Computed values

amorphous InGaZnO4, O atom (bonded to 2 In and 1 Ga; 3.93 Å from the defect) at interstitial H (charge -1; as a hydroxyl; nearest metals Ga at 2.4 Å, In at 2.6 Å, Ga at 2.7 Å, Zn at 2.8 Å and In at 3.3 Å)
functional: LAK on r2SCAN geometries
remark: such values missed their lab check; a learned potential made the glass; it may ionize in a larger cell; metals trap two of the electrons, and in HSE06 such forms are almost never as stable as charge +1
C_Q(¹⁷O): 4.24 MHz